{"formula": "amorphous Si3N4 with 4.3 NH2 and 4.3 NH per 100 Å² of surface", "case": "reaction C5HF6O2* + H2O → Hhfac + OH* at a full inhibitor layer of hexafluoroacetylacetone (enol) (bound by Hhfac + NH2* → C5HO2F6* + NH3; 1.7 per nm²), slab cell with a surface area of 1.16 nm²", "xc": "r2SCAN+rVV10", "remark": "one patch of a glass that a learned potential made; the slab has a lower form", "Bader charge of the reacting Si atom at the transition state [e]": 3.20, "Bader charge of the reacting H atom at the transition state [e]": 0.65}
{"formula": "SiO2(101) surface (α-cristobalite) bearing 4.9 OH/nm² as single silanols", "case": "reaction O-Si(nPr)Cl2* + H → O-Si(nPr)Cl* + HCl (ligand's removal by a hydrogen atom; following O-H* + Si(nPr)Cl3 → O-Si(nPr)Cl2* + HCl; the grafted Si is bonded to one O of the surface), lateral cell area of 1.63 nm²", "xc": "r2SCAN+rVV10", "Bader charge of the reacting Si atom at the transition state [e]": 2.63, "Bader charge of the reacting Cl atom at the transition state [e]": -0.48, "Bader charge of the reacting H atom at the transition state [e]": 0.14}